Computed values

Within HSE06 hybrid DFT, a neutral Zn vacancy in YPdZnGe₂ (No. 119) (25-atom supercell) is found to have a mean density of states in a window of roughly ±0.4 eV centred on E_F of 0.223 states/eV per atom.

Within r2SCAN meta-GGA, a neutral Ir vacancy in SrCaIr₂Si₂ (No. 99) (24-atom supercell) is found to have a mean density of states in a window of roughly ±0.4 eV centred on E_F of 0.478 states/eV per atom.

Within DFT (PBEsol), Sn substituting for Ta in CuAl2-type Ta2Ni (I4/mcm) (1 in 16) is found to have a mean density of states in a window of roughly ±0.4 eV centred on E_F of 0.883 states/eV per atom.

Within GAM, a neutral Ag vacancy in AgZnIn (No. 156) (27-atom supercell) (remark: doubtful) is found to have a mean density of states in a window of roughly ±0.4 eV centred on E_F of 0.336 states/eV per atom.